DFT-HSE06 gives the Cu2 Mg1 Si1 Te4(001) surface [No. 121] (top layer a half-occupied layer of Cu, then 2 Te, from the bulk band edges) an electron affinity (EA) of 3.49 eV.

DFT-HSE06 predicts that the (01-12) Sr$_3$Mn$_2$O$_8$ surface [#166] (outermost layer O, subsurface Sr, O and Mn, from the bulk band edges) has an electron affinity (EA) of 2.64 eV.

DFT-HSE06 predicts that the (0 1 1) La$_7$GdO$_{12}$ surface [#24] (outermost layer LaO$_2$, subsurface O, 2 La, O, LaO$_2$ and Gd, from the bulk band edges) has an electron affinity (EA) of 0.03 eV.

DFT-r2SCAN gives the (0 0 1) CsHSi$_2$O$_5$ surface [#62] (outermost layer half a layer of H, subsurface Cs, from the bulk band edges) an electron affinity (EA) of 0.32 eV.

DFT-HSE06 predicts that the (0 1 1) Na$_2$ZrGe$_2$O$_7$ surface [#2] (outermost layer O, subsurface Zr, from the bulk band edges) has an electron affinity (EA) of 1.22 eV.

DFT-HSE06 predicts that the (11-1) surface of Cu2Ga2TeS3 [C2] (ending in CuGaTeS over Ga, from the bulk band edges) has an electron affinity (EA) of 4.08 eV.

r2SCAN+rVV10 predicts that a (0 0 1)-oriented surface of PbF$_4$ (lead tetrafluoride) [#139] (outermost layer F, subsurface PbF$_2$, from the bulk band edges) has an electron affinity (EA) of 8.60 eV.

DFT-r2SCAN predicts that the (01-12) AgRuO$_3$ surface [#148] (outermost layer O, subsurface O, from the bulk band edges) has an electron affinity (EA) of 5.69 eV.

DFT-HSE06 gives the (1 1 0) ordered CuGa$_{0.5}$Al$_{0.5}$Se$_2$ surface [#82] (outermost layer CuGaSe$_2$, subsurface CuAlSe$_2$, from the bulk band edges) an electron affinity (EA) of 3.98 eV.

DFT-HSE06 predicts that the (0 1 1) MgB$_{12}$C$_2$ surface [#74] (outermost layer 2 B, subsurface Mg, from the bulk band edges) has an electron affinity (EA) of 2.81 eV.

DFT-HSE06 predicts that the Ba1 F7 Nb1(101̄) surface [No. 11] (top layer F, then 2 F, from the bulk band edges) has an electron affinity (EA) of 3.89 eV.

r2SCAN+rVV10 gives the (1 0 1) Sr$_5$Bi$_2$O$_2$ surface [#123] (outermost layer half a layer of Bi, subsurface Sr, from the bulk band edges) an electron affinity (EA) of 2.62 eV.

r2SCAN+rVV10 gives the (1 0 5) Ag$_3$InGa$_2$Se$_6$ surface [#82] (outermost layer Se, subsurface Ga, Se and InSe, from the bulk band edges) an electron affinity (EA) of 4.99 eV.

DFT-r2SCAN predicts that a (11-20)-oriented surface of Sc$_2$(CN$_2$)$_3$ (scandium carbodiimide) [#167] (outermost layer CN$_4$, subsurface 2 C, from the bulk band edges) has an electron affinity (EA) of 3.56 eV.

DFT-r2SCAN gives a (0 1 0)-oriented surface of CuSO$_4$ (copper sulfate) [#62] (outermost layer half a layer of O, subsurface half a layer of SO$_2$, half a layer of O and Cu, from the bulk band edges) an electron affinity (EA) of 7.66 eV.

DFT-HSE06 predicts that the (11-20) Ba$_6$Ni$_5$O$_{15}$ surface [#155] (outermost layer 2 Ba, subsurface BaO$_2$, from the bulk band edges) has an electron affinity (EA) of 1.32 eV.

DFT-HSE06 predicts that the (102) surface of GdBi2O4Cl [P4/mmm] (ending in O over O and Bi, from the bulk band edges) has an electron affinity (EA) of 4.09 eV.

r2SCAN+rVV10 predicts that the (0 0 1) LiSrBi surface [#62] (outermost layer Sr, subsurface Bi, from the bulk band edges) has an electron affinity (EA) of 1.36 eV.

DFT-HSE06 predicts that the (1 0 2) BaLa$_2$ZnS$_5$ surface [#140] (outermost layer La, subsurface S, from the bulk band edges) has an electron affinity (EA) of 3.10 eV.

r2SCAN+rVV10 gives the (10-13) surface of InSiS3 [P-31m] (ending in S over S, half a plane of Si, S, In, S and S, from the bulk band edges) an electron affinity (EA) of 4.71 eV.

r2SCAN+rVV10 gives the (1 1 -1) AgAlTeS surface [#9] (outermost layer Ag, subsurface S, from the bulk band edges) an electron affinity (EA) of 3.71 eV.

DFT-HSE06 gives the (11-20) surface of CdGa4Sb4Se [R3m] (ending in CdGa4Sb4Se over CdGa4Sb4Se, from the bulk band edges) an electron affinity (EA) of 4.04 eV.

r2SCAN+rVV10 predicts that the (2 1 0) Zn$_3$BeTe$_4$ surface [#215] (outermost layer half a layer of Zn, subsurface Te, Zn (out of ZnBe) and Te, from the bulk band edges) has an electron affinity (EA) of 2.72 eV.

DFT-HSE06 gives the (3 0 1) BiMg$_2$VO$_6$ surface [#62] (outermost layer half a layer of O, subsurface half a layer of O and Mg, from the bulk band edges) an electron affinity (EA) of 2.64 eV.

DFT-HSE06 gives the (1 0 0) Na$_2$Ga$_2$GeSe$_6$ surface [#43] (outermost layer Se, subsurface Ge, from the bulk band edges) an electron affinity (EA) of 4.08 eV.

r2SCAN+U gives the (0 1 0) Ag$_2$ZnFeF$_7$ surface [#74] (outermost layer half a layer of F, subsurface half a layer of AgZn, half a layer of F and 2 F, from the bulk band edges) an electron affinity (EA) of 4.77 eV.

DFT-HSE06 gives the (110) surface of La3NbO7 [C2221] (ending in O over 2 O, from the bulk band edges) an electron affinity (EA) of 2.04 eV.

DFT-HSE06 gives the (0 1 1) Ba$_3$Al$_2$N$_4$ surface [#52] (outermost layer half a layer of N, subsurface half a layer of Al, half a layer of N and Ba, from the bulk band edges) an electron affinity (EA) of 0.04 eV.

DFT-HSE06 predicts that the (10-11) Sr$_{14}$Al$_8$Ge$_3$ surface [#148] (outermost layer Sr$_2$Al (out of Sr$_3$Al$_2$), subsurface Al, from the bulk band edges) has an electron affinity (EA) of 2.86 eV.

DFT-HSE06 predicts that the (10-12) Ca$_2$SnSe$_3$ surface [#164] (outermost layer Ca$_2$SnSe$_3$, subsurface Ca$_2$SnSe$_3$, from the bulk band edges) has an electron affinity (EA) of 2.34 eV.

DFT-HSE06 gives the (0 0 1) C$_{12}$H$_{12}$CdN$_{12}$ surface [#2] (outermost layer H (out of CH), subsurface N, C, H, C, NH, H, C, NH, C, H, H, C, NH, C, H, NH, C, H, C, N, N, CH and C, from the bulk band edges) an electron affinity (EA) of 1.16 eV.

DFT-HSE06 gives the (1 0 1) tetragonal arsenic pentoxide surface (outermost layer As, subsurface O and O, from the bulk band edges) an electron affinity (EA) of 5.63 eV.